Crystal; Symmetry; System; Theory; Calculated band gap Eg [eV]
rhombohedral Mg2LaTaO6; R-3, #148; (0001) plane strained biaxially by +2%, remaining dimensions unchanged; optB88-vdW; 4.1
SnSi5C6; P3m1; -1% uniaxial strain along [0001]; HSE06@PBE; 1.8
tetragonal ordered W0.75Mo0.25O3; P4mm, #99; +2% biaxial strain parallel to (001); HSE06@PBE; 1.8
Mg2LaNbO6; Fm-3m; -; PBE; 0.3
trigonal ordered Ga0.5Al0.5As; P3m1, #156; -; PBE0@PBE; 1.9
cubic YAu2Tl; Fm-3m, #225; pressure: 0.5 GPa; PBEsol; 0.0
NiAs-type manganese antimonide; P6_3/mmc, #194; ferromagnetic; PBE; 0.0
tetragonal WS3 (tungsten trisulfide); I4/mcm, #140; pressure: 3 GPa; HSE06; 0.0